Fe$_{2}$Co$_{4}$InAl [#166] | DFT (LDA) | maximum spin magnetic moment on a single atom: 2.700 Bohr magnetons